Simulation summary

[PBEsol] Si: silicon with 1 B and 1 F added, and 3 Si removed, in charge state −1, structure f6c192: energy relative to the starting structure = -0.12 eV